r2SCAN predicts that AcFeO3 (space group Imma) has a largest local moment of 3.79 μB, a μ0M of 0.00 T and a ferromagnetic stabilization energy relative to the lowest competing magnetic order of -337 meV per magnetic atom.
r2SCAN gives Ni4O5 (space group I4/m) a largest local moment of 1.28 μB, a μ0M of 0.00 T, a magnitude of the spin polarization at the Fermi level of 0.00 % and a ferromagnetic stabilization energy relative to the lowest competing magnetic order of -54 meV per magnetic atom.
r2SCAN+U+rVV10 predicts that ordered Cs0.25K0.75FeSiO4 (space group P21) has a largest local moment of 3.83 μB, a μ0M of 0.00 T and a ferromagnetic stabilization energy relative to the lowest competing magnetic order of -6 meV per magnetic atom.
r2SCAN gives GdYCu2O4 (space group P-3m1) a largest local moment of 6.85 μB, a μ0M of 0.00 T and a ferromagnetic stabilization energy relative to the lowest competing magnetic order of -5 meV per magnetic atom.